formula & system & method & remark & result \\
\hline
an extra H atom in amorphous Ti42C17N41 & in one cell, at the most stable site, with nearby atoms N 1.02, C 2.06, N 2.11 Å away & DFT (r2SCAN) & a learned potential made the glass & hydrogen vibrational wavenumber in the fixed host (lowest of three modes) 705 cm^-1; H local vibrational mode (LVM) frequency (middle of three, fixed host) 1081 cm^-1; H vib. freq. (highest of 3, fixed host) 3242 cm^-1 \\
H absorbed interstitially just under the (10$\bar{1}$0) surface of Ru & adsorbate density 10.1 H nm⁻² (7/cell), lowest-energy subsurface position of the weakest-bound atom for depths down to 2.15 Å, remaining adsorbates on the surface & rev-vdW-DF2 & - & ν$_{min}$(H) (lowest of 3 modes, fixed host) 834 cm^-1; median of the three hydrogen vibration frequencies in the rigid-lattice approximation 906 cm^-1; frozen-host frequency of the hardest of the three vibrational modes of the hydrogen atom 948 cm^-1 \\
the transition state for diffusion of H into the W(100) surface & 1.2 H atoms/nm², between its most stable site up to 2.15 Å deep and that 2.15 to 4.3 Å deep & rev-vdW-DF2 & - & wavenumber ν̃ of the lower of two localised H modes across the path in a static lattice 1281 cm^-1; wavenumber ν̃ of the higher of two localised H modes across the path in a static lattice 1840 cm^-1 \\